Calculated properties

At the r²SCAN+rVV10 level, antipolar o-Hf₀.₅Zr₀.₅O₂ (Pbca) with 12.5% of cation sites occupied by Y and 12.5% by Nb (zero stress, one Hf₁₂Zr₁₂Y₄Nb₄O₆₄ special quasirandom structure (SQS)) (remark: not checked against measurements) shows an energy above the polar orthorhombic phase (Pca2_1) of -13.1 meV per formula unit.
According to HSE06-D3(BJ)//r²SCAN+rVV10, the reaction SiH2Cl2(g) → SiHCl2* + H* (dissociative adsorption; SiHCl2 goes to the Si atom and H to the Ga atom) at the two atoms of one dimer (bare Si and bare Ga) on 2×1 reconstruction of the clean Si(001) surface (2.36 nm² supercell) (remark: not checked against measurements) has an E_ads of the unreacted molecule (negative = bound) of -0.68 eV and a reaction energy relative to the separated reactants of -1.66 eV.
According to PBEsol, a 2-atom Mo cluster on Mo(110) (lowest form found, unreacted with the surface) (remark: the same calculation in r2SCAN+rVV10 missed its lab check) has a cluster binding energy per atom vs. separated adatoms on the surface (positive = bound) of 0.23 eV, a detachment energy of one atom to an isolated adatom of 0.47 eV, a formation energy per atom with respect to bulk metal of 0.96 eV and an Eb = (E_slab + n E_atom − E_cluster/slab)/n of 6.16 eV.
According to HSE06 on r²SCAN geometries, an O atom (bonded to 2 Ga and 1 Zn; 2.97 Å from the defect) at interstitial H (charge -1; as H on metal; nearest metals Zn at 1.6 Å, In at 2.2 Å, Ga at 2.2 Å, Ga at 3.3 Å and Zn at 3.6 Å) in amorphous In-Ga-Zn oxide (In:Ga:Zn = 1:2:1) (remark: such values missed their lab check; a learned potential made the glass; usually not the lowest form at this charge; includes a lasting rearrangement of the glass) has a ¹⁷O QCC (C_Q) of 3.40 MHz.
According to LAK on r²SCAN geometries, an O atom (bonded to 3 In; 3.57 Å from the defect) at interstitial H (charge -1; as H on metal; nearest metals In at 1.8 Å, In at 1.9 Å, Zn at 3.1 Å, In at 3.3 Å and Ga at 3.3 Å) in a-InGaZnO (In:Ga:Zn = 4:1:1) (remark: such values missed their lab check; a learned potential made the glass; usually not the lowest form at this charge) has a ¹⁷O QCC (C_Q) of 4.52 MHz.
At the PBEsol (partly with r²SCAN force constants) + T-matrix and Boltzmann transport level, P on B's site in cubic BAs (F-43m) (charge +2, no free-carrier scattering) (remark: the same calculation in r2SCAN missed its lab check on dopants that give free carriers; from a small supercell, whose images affect the defect strongly) shows a defect density required to reduce the lattice thermal conductivity by 10% at 300 K of 1.3e+18 per cm³ and a defect density required to reduce the lattice thermal conductivity by 50% at 300 K of 1.6e+19 per cm³.
According to r²SCAN, an O vacancy with added NH near the interface of amorphous SiO2 on amorphous InGaZnO4 (model 2) (3.2 Å into the amorphous InGaZnO4 from interface 1) (remark: one site in one model; the passivant doesn't stay bonded at the defect; this method missed its lab check) has a d(O-H), q = 0 of 1.018 Å, a ν̃_harm(O-H), charge state 0 of 2642 1/cm, a harmonic O–D stretching frequency, charge state 0 of 1923 1/cm and an anharmonic O-deuterium stretching vibrational frequency in the 0 charge state of 1603 1/cm.
At the r²SCAN + spin-orbit coupling level, ZrSi2-type LuGe₂ (remark: not checked against measurements) shows an electron-phonon coupling strength λ of 0.636, a λtr along the a axis of 0.743, a λtr along the b axis of 0.640, a transport EPC constant λtr (c axis) of 0.715 and an ω_log of 13.4 meV.
According to B3LYP-D4/C-PCM with no outer waters, the monoanion [Sb(H₂SiO₄)(OH)₂(H₂O)]⁻ in water solution (seesaw, singlet, ligand bound by 1 O, protonated at O ×2; ligand, in any protonation state: silicate) has a harmonic frequency of the highest-energy normal mode of 3819 1/cm.
At the PBE0-D3(BJ) on r²SCAN+rVV10 geometries level, the reaction Si-CH3 + NH3 → Si-NH2 + CH4 of one molecule with one Si-CH3 bond in carbon-doped oxide (SiCOH) with one CH3 per Si (amorphous Si₂₂C₂₂O₃₃H₆₆ model) (one site picked for a low-lying product, d(Si–C) = 1.84 Å, attacked Si bound to 3 O + 1 C, leaving C to 3 H + 1 Si, ∠Si–C–X = 110°, 112°, 112°) (remark: the same calculation in r2SCAN+rVV10 missed its lab check on reaction energies; the glass is a bond-switching model) shows an E(reacted glass) + E(gas-phase by-product) − E(pristine glass) − E(gas-phase reactant) of -0.75 eV.
At the rev-vdW-DF2 level, C₂H₄ adsorbed on a bare CoSi₂(111) slab with a Si-Co-Si surface trilayer (undissociated, 0.91 molecules/nm²) (remark: not checked against measurements; distant slab atoms move, so it may depend on the cell's size) shows an adsorption energy (negative if bound) of -1.05 eV.
According to r²SCAN, one N atom captured by the Pd monovacancy in Pd₂Si (palladium silicide) (P-62m) (lowest-energy Pd site, N coordinated by 2 Si, vacancy formation energy included, N referenced to N₂ gas and Pd to the pure element) (remark: not checked against measurements) has a solution energy without ZPE correction of 2.92 eV and a dissolution energy including zero-point vibrational energy of 2.92 eV.
According to RPBE + a Boltzmann size-effect model, LuIr₃B₂ (P6/mmm) (J ∥ [11-20] on (0001), single crystal, Fuchs-Sondheimer-type diffuse surfaces with p = 0) (remark: not checked against measurements; its bulk resistivity comes from a calculation that missed its lab check; the phonons aren't converged; the lattice has imaginary phonons at 295 K in one or more functionals) has a film resistivity ρ at t = 5 nm, T = 295 K of 142 uOhm cm, a film resistivity ρ at t = 10 nm, T = 295 K of 129 uOhm cm and a film resistivity ρ at t = 20 nm, T = 295 K of 122 uOhm cm.
At the RPBE//r²SCAN+rVV10 level, the reaction CH3* + H* → CH4(g) (recombinative desorption) at two neighbouring top atoms (Ga-CH3 and Ga-H) on otherwise H-covered In0.25Ga0.75N(0001) (H on three top atoms in four, 1.11 nm² cell) (remark: not checked against measurements; one random arrangement of the alloy) shows a reaction energy ΔEr to the isolated products of 1.18 eV, an energy of reaction to the adsorbed products (desorption not included) of 1.36 eV and a desorption energy of the gaseous product of -0.18 eV.
At the PBEsol + Boltzmann transport with a constant mean free path level, Li₉Al₄ (C2/m) (structure optimized with r2SCAN, axes chosen so that a > c > b) (remark: not checked against measurements) shows a three-axis-averaged transverse orbital Δρ/ρ(0) at Bℓ = 100 T nm (ℓ the mean free path) of 2.3 %, a three-axis-averaged transverse orbital Δρ/ρ(0) at Bℓ = 1000 T nm (ℓ the mean free path) of 48 %, a three-axis-averaged longitudinal orbital magnetoresistance at Bλ = 100 T·nm of 0.89 % and a three-axis-averaged longitudinal orbital magnetoresistance at Bλ = 1000 T·nm of 16 %.
According to TASK on r²SCAN+rVV10 geometries, (111)-oriented polar orthorhombic ZrO₂ (space group Pca2_1) between short-circuited molybdenum-terminated MoN(0001) electrodes (6 cation layers thick, NiAs-type MoN strained to match the film, abrupt interfaces, single domain, polarization referenced to cubic fluorite) (remark: the same calculation in r2SCAN+rVV10 missed its lab check; includes any change in the interface's bonding) has a change in electron Schottky barrier height on polarization reversal (P away from minus toward the electrode) of 0.25 eV.
According to ωB97M-V without VV10//ωB97X-D3(BJ), gaseous ZnEtF (name: ethylfluorozinc) (remark: not checked against measurements) has an orientationally averaged static electronic polarizability of 7.31 Å³.
At the HSE06 level, interstitial H near the interface of Al2O3 on Si(001) (7.9 Å into the Si from interface 2, the lower (001) face of Si against Al2O3, bonded to 2 Si at charge +1, bonded to 1 Si at charge -1) (remark: one site in one model; this method missed its lab check; includes rebonding) shows a mass-weighted displacement ΔQ between charge states +1 and -1 of 7.2 amu^½ Å.
According to scalar-relativistic MP2, a pair of neutral Mo and Ta atoms in vacuum (lowest electronic state found, relative to the separated-atom limit) (remark: not checked against measurements; lacks spin-orbit coupling, which matters here; less sure, as one determinant describes the pair poorly; far from CCSD(T), as second order isn't enough) has an interaction energy ΔE_int at 1.4 Å of 19.21 eV, an interaction energy ΔE_int at 1.5 Å of 7.106 eV and an interaction energy ΔE_int at 1.6 Å of -0.198 eV.
At the r²SCAN ΔSCF on r²SCAN+rVV10 geometries level, a surface Hf atom (bonded to 6 O; 2.1 Å below the surface's top heavy atom) of bare a-HfO₂ (remark: its lab check passed, but had no case like this; one small patch, and a learned potential made the glass; its calibration, in a metal, may not carry over; less sure for a transition metal in a compound) shows a binding energy Eb of the hafnium 4f7/2 level with respect to the vacuum level on a scale anchored to one measured peak of 22.14 eV.
At the ωB97X-D3(BJ) level, gaseous BBr3(PMe3)⁺ (doublet, cation of: tribromo(trimethylphosphine)boron) shows a maximum bond angle θ(Br-B-P) of 112 deg.
According to r²SCAN, the (111) coherent twin boundary in CdTe (cadmium telluride) (F-43m) (rotation-type twin, compressed by 3% perpendicular to the fault plane, constant-stress enthalpy including the work term) has a dilatation normal to the fault plane of 0.015 Å and an electron potential energy discontinuity at the fault, positive if higher on the cation-face side of 0.010 eV.
According to optB88-vdW//r²SCAN+rVV10, dichlorobis(cyclopentadienyl)hafnium adsorbed on TiN(111) + 1 ML O (next-layer N sites) + 1/3 ML H (on O) (surface cell area 0.93 nm²) (remark: not checked against measurements) has a non-dissociative adsorption energy (negative if bound) of -1.17 eV.
According to PBE0-D3(BJ)/SMD//B3LYP-D4 with no outer waters, the aqueous equilibrium [Hf(OH)2(H2O)6]²⁺ + HF ⇌ [HfF(OH)(H2O)5]²⁺ + 2 H2O (remark: not checked against measurements, and ωB97M-V/SMD's mean absolute error on binding constants is 8.1 log units) has a log_10 K (25 °C) of 13.1.
According to PBEsol, the polar Pca2₁ phase of ZrO₂ with 18.8 cat.% Sb and compensating vacancies on 4.69% of O sites (zero pressure, single Zr₂₆Sb₆O₆₁ SQS realization, uniform (no nucleation or domain walls) switching via Pbcm with through-plane O displacement past the cations) (remark: the same calculation in r2SCAN+rVV10 missed its lab check; real films switch at far lower fields) has an intrinsic Ec from the steepest slope of the path (forward) of 16.9 MV/cm and an intrinsic switching field from the maximum slope of the energy path, backward of 10.5 MV/cm.
At the ωB97X-D3(BJ) level, the gas-phase silylation RhH(CO)4 + Si2H6 → Rh(SiH3)(CO)4 + SiH4 shows a d(Rh–Si) of the new bond in the first product of 2.40 Å, a Rh–Si Mayer bond order in the first product (new bond) of 0.79, a Hirshfeld atomic charge of rhodium in product 1 of 0.15 e, a length of the newly formed Si–H bond in the second product of 1.48 Å, a Si-H Mayer BO (bond formed, product 2) of 0.96 and a Si Hirshfeld charge (product 2) of 0.29 e.
According to PBEsol, a perovskite SrTiO₃/CaTiO₃ (111) superlattice (3 and 1 cation planes in turn, stress-free, space group R3, pseudocubic axes a ≤ b ≤ c) (remark: not checked against measurements; functionals disagree on how polar it is; the cell is polar, so this may be a frozen ferroelectric's response; omits the quantum motion that keeps real SrTiO3 non-polar) has a point-charge polarization with formal ionic charges of 20.6 μC cm⁻².
At the DD-RSH-CAM + a hydrogenic model with r²SCAN's band mass level, an Al interstitial (Alᵢ) in γ-indium monoselenide (remark: a lower state may be missing; the guest may have taken a host atom's site; this method missed its lab check) shows a (+1/0) defect level above the top of the valence band of 1.43 eV and a (+1/0) defect level below the bottom of the conduction band of 0.02 eV.
According to PBEsol with a finer k-mesh on r²SCAN+rVV10 geometries, a ferroelectric Pca2_1 ZrO₂(001) film sandwiched between Re(0001) electrodes under short-circuit conditions (8-cation-plane film, Re (hcp) strained to match, abrupt contacts, single-domain state, P vs. cubic fluorite) (remark: the same calculation in HSE06 missed its lab check; the electrode is strained by up to 6.0%) has a conduction-band offset from the electrode Fermi level (P away from the interface) of 1.30 eV, an electron Schottky barrier height with polarization pointing toward the interface of 1.82 eV, a hole SBH at the interface on the tail side of the polarization vector of 2.58 eV and a hole barrier Φh at the interface with positive bound polarization charge of 2.06 eV.
At the r²SCAN + Boltzmann transport (3- and 4-phonon and isotope scattering) level, wurtzite InN (P63mc) (averaged over directions) (remark: only informally compared with measurements) shows a lattice thermal conductivity at 300 K with a boundary scattering length of 20 nm of 12.7 W/mK, a lattice thermal conductivity at 300 K with a boundary scattering length of 100 nm of 35.4 W/mK and a lattice thermal conductivity at 300 K with a boundary scattering length of 1000 nm of 80.4 W/mK.
At the transition-state theory on rev-vdW-DF2//r²SCAN+rVV10 level, the reaction [C5H14NSi]* + HfCpCl3 → Cl* + [C5H14NSi]Hf(C5H5)Cl2* (HfCpCl3 = trichloro(cyclopentadienyl)hafnium) at a full inhibitor layer of (dimethylamino)trimethylsilane (bound by SiMe3(NMe2) → SiC5H14N* + ½ H2; 1.9 per nm²) on bare (0001) face of ruthenium (supercell area 1.57 nm², p_gas = 10 Pa) (remark: not checked against measurements; an unconfirmed saddle; with estimated vibrations) shows a log10 of the forward rate constant from the adsorbed state (s⁻¹) at 250 °C of 0.1.
According to ωB97X-D3(BJ), gaseous SiMe3(OtBu)⁺ (doublet, cation of: (tert-butoxy)trimethylsilane) has a ZPVE of 6.438 eV.